formula & system & functional & remark & length of the breaking O-C bond in the transition state [Å] & ν‡ (magnitude of the imaginary frequency, fixed slab) [cm⁻¹] & net Bader charge of the adsorbate at the transition state [e] & zero-point energy correction to the forward activation energy [eV] \\
\hline
HCOOH* decomposition to CHOH* and O* on the (110) face of molybdenum carrying 2.3 acetylacetonate groups per square nanometer & 1.75 nm² cell, acac: acetylacetonate & rev-vdW-DF2 & the layer has a lower arrangement that the search missed & 1.66 & 177 & -0.90 & -0.02 \\
the reaction HCOOH* → CHOH* + O* on Rh(111) precovered with 2.5 Me-amd per nm² & 1.57 nm² cell, Me-amd: N,N'-dimethylacetamidinate & rev-vdW-DF2 & the barrier may be too high, as the path starts above the reactants' lowest state & 2.05 & 390 & -0.67 & -0.04 \\